| Compound | Symmetry | System | Functional | Remark | ¹¹⁵In isotropic hyperfine constant [MHz] | b(¹¹⁵In) (A∥ = a + 2b) [MHz] |
|---|---|---|---|---|---|---|
| InGaZnO$_4$ | #10 | osmium substitutional on gallium, Ga and Zn ordered in rows, charge +3, spin 1, about Cs symmetry, nucleus: In with 6 O at 2.14 to 2.39 Å, 3.72 Å from the atom with the most spin | PBEsol on HSE06 geometries | the isotropic part lacks core polarization | 7.95 | 2.25 |
| bixbyite In2O3 | Ia-3 | Ge on In's site next to N on O's site, charge +3, spin 1/2, on the In site with 6 O at a mean 2.19 Å, about C1 symmetry, nucleus: In with 6 O at 2.11 to 2.33 Å, 3.19 Å from the atom with the most spin | HSE06 hybrid DFT | the isotropic part lacks core polarization | 34.8 | 5.72 |
| zinc-blende InP | F-43m | interstitial In, charge +2, spin 1/2, about Td symmetry, nucleus: In with 4 P at 2.62 Å and 6 In at 3.14 Å, part of the defect and with the most spin | HSE06 hybrid DFT | the isotropic part lacks core polarization | 6933 | 0.00 |